Simulation summary

In2Al4As5Sb [P3m1], Ge substituting for Al (site 2 of 4), 1 in 16 by MACE-MPA-0 (machine-learned potential) -> ΔE_sub 1.31 eV
orthorhombic BeHg2Te3 [Cmc2_1, no. 36] by HISS -> calculated minimum direct band gap 1.515 eV, harmonic average of the effective mass of holes over crystal directions 0.220 m_e
tetragonal CaPdPtGe2 [P4/nmm, no. 129] by DFT (PBEsol) -> bulk modulus 114 GPa
tetragonal ZrTa4Co [P4/mmm, no. 123] by PBEsol+DMFT -> calculated band gap 0.00 eV
Ti3Fe3AsP2 [P-62m] by MACE-MPA-0 (machine-learned potential) -> volume per atom 12.6 Å³ per atom
tetragonal Ti5Ru4Zn [P4/mmm, no. 123] by r2SCAN meta-GGA -> volume per atom 14.6 Å³ per atom
trigonal Cs3ClBr2 [P-3m1, no. 164] by SOGGA -> calculated widest gap in the density of states around E_F 4.348 eV, calculated energy gap between occupied and unoccupied states 4.348 eV
(11-20)-oriented trigonal HfTi3Bi2P2 surface [P3m1, no. 156], 9.2-Å-thick slab by DFT (PBEsol) -> surface formation energy 1.64 J/m2